DFT results

rock-salt NaCl (uniaxial strain ε = -1% along [001]) was studied in GW (G0W0 from PBEsol), where its theoretical E_g equals 8.02 eV. Measurements on unstrained NaCl (NaCl structure, Fm-3m) find a band gap of 8.6 eV.